Computed values

amorphous form of InGaZnO4, Ga atom (bonded to 4 O; 3.74 Å from the defect) at an O vacancy (charge +2; the missing O was bonded to 3 In and 1 Ga; nearest metals In at 2.2 Å, Ga at 2.2 Å, In at 2.4 Å, In at 2.9 Å and Zn at 3.5 Å) / r2SCAN meta-GGA (remark: such values missed their lab check; a learned potential made the glass) / ⁷¹Ga QCC (C_Q) 9.8 MHz / EFG asymmetry parameter η 0.57
In-Ga-Zn oxide (amorphous, 1:1:2 metal atomic ratio), Ga atom (bonded to 6 O; to 5 O without the defect; 3.96 Å from the defect) at interstitial H (charge -1; as H on metal; nearest metals Zn at 1.7 Å, Zn at 1.7 Å, Ga at 2.5 Å, Zn at 3.0 Å and Ga at 3.2 Å) / HSE06 on r²SCAN geometries (remark: such values missed their lab check; a learned potential made the glass; usually not the lowest form at this charge) / ⁷¹Ga QCC (C_Q) 11.0 MHz
amorphous Ga2O3, Ga atom (bonded to 5 O at 1.81 to 2.15 Å), defect-free, quenched sample 3 / LAK on r²SCAN geometries (remark: such values missed their lab check; a learned potential made the glass) / ⁷¹Ga QCC (C_Q) -24.1 MHz
a-Ga-Zn-O (cation ratio Ga:Zn = 2:1), Ga atom (bonded to 4 O; 3.11 Å from the defect) at an O vacancy holding one H (charge +1; as H on metal; the missing O was bonded to 2 Ga and 1 Zn; nearest metals Ga at 1.8 Å, Zn at 2.2 Å, Ga at 2.8 Å, Ga at 3.1 Å and Ga at 3.3 Å) / HSE06 on r²SCAN geometries (remark: such values missed their lab check; a learned potential made the glass) / ⁷¹Ga QCC (C_Q) -8.1 MHz
In-Ga-Zn oxide (amorphous, 1:4:1 metal atomic ratio), Ga atom (bonded to 4 O at 1.84 to 1.89 Å), defect-free, quenched sample 1 / r²SCAN with semicore states (remark: such values missed their lab check; a learned potential made the glass) / ⁷¹Ga QCC (C_Q) -8.2 MHz
In-Ga-Zn oxide (amorphous, 1:3:2 metal atomic ratio), Ga atom (bonded to 4 O; 3.70 Å from the defect) at an O vacancy holding one H (charge +1; as H on metal; the missing O was bonded to 2 In, 1 Ga and 1 Zn; nearest metals Ga at 1.7 Å, In at 2.1 Å, In at 2.6 Å, Zn at 2.6 Å and Ga at 3.7 Å) / HSE06 on r²SCAN geometries (remark: such values missed their lab check; a learned potential made the glass) / ⁷¹Ga QCC (C_Q) -19.9 MHz
amorphous In-Ga-Zn oxide (In:Ga:Zn = 1:2:1), Ga atom (bonded to 5 O at 1.88 to 2.04 Å), defect-free, quenched sample 2 / HSE06 on r²SCAN geometries (remark: such values missed their lab check; a learned potential made the glass) / ⁷¹Ga QCC (C_Q) 7.8 MHz